Task: estimate the PBEsol result for tetragonal InFe6Sb (space group P4/mmm) ((001) plane strained biaxially by +3.6%).
Answer: strain energy 10.34 meV atom⁻¹ and average in-plane normal stress (+ tensile, − compressive) 2.386 GPa

Q: What does r²SCAN+D3(BJ) give for trigonal SnHf4S3Se7 (space group P3m1) (uniaxial strain ε = -0.8% along [1-100])?
A: The strain energy is 0.657 meV atom⁻¹ and the uniaxial stress (tension positive) is -1.009 GPa.

Q: What does EAM (force field) give for tetragonal Pt7Ti (space group I4/mmm) ((001) plane strained biaxially by +0.5%)?
A: The strain energy is 0.450 meV atom⁻¹ and the average in-plane normal stress (+ tensile, − compressive) is 0.933 GPa.

Task: estimate the MACE-MPA-0 (machine-learned potential) result for tetragonal Cu5Ta3 (space group P4/mmm) ((001) plane strained biaxially by +2.4%).
Answer: strain energy 7.378 meV atom⁻¹ and average in-plane normal stress (+ tensile, − compressive) 3.128 GPa